ωB97M-V//PBE0-D3(BJ) run on gas-phase reaction Zr(NHMe)(NMe2)3 → ZrH(NMe2)3 + HN=CH2 (remark: not checked against measurements; the saddle lies below the separated products) finished: enthalpy of activation, ΔH‡, at T = 298 K for one step = 169.8 kJ mol⁻¹, single-step Gibbs free energy barrier at 298 K and 1 bar = 176 kJ mol⁻¹, single-step Gibbs free energy barrier at 500 K and 1 bar = 178 kJ mol⁻¹, single-step Gibbs free energy barrier at 700 K and 1 bar = 181 kJ mol⁻¹
PBE0-D3(BJ)//ωB97X-D3(BJ) run on vapor-phase conversion of Si(CH₃)₄ and Si₂H₆ into SiH(CH₃)₃ and CH₃SiH₂SiH₃ by exchange of ligands (remark: not checked against measurements) finished: singlet TS enthalpy relative to isolated reactants (T = 298 K) = 277.0 kJ mol⁻¹
CCSD(T)//ωB97X-D3(BJ) run on abstraction reaction SiH₂I₂ + CH₃ → SiHI₂ + CH₄ in the gas phase (remark: the same calculation in ωB97M-V missed its lab check on activation energies; its basis overbinds saddles with such heavy atoms, so the barrier is probably too low) finished: enthalpy of the doublet transition state relative to the separated reactants at 298 K = 20.9 kJ mol⁻¹
ωB97M-V//ωB97X-D3(BJ) run on gas-phase reaction MoH2Cp2 + Si(OH)(NH2)3 → MoH(OSi(NH2)3)Cp2 + H2, second reactant: a molecular model of a silanol on nitride; surface modeled: silicon nitride (remark: not checked against measurements) finished: singlet TS enthalpy relative to isolated reactants (T = 298 K) = 194.2 kJ mol⁻¹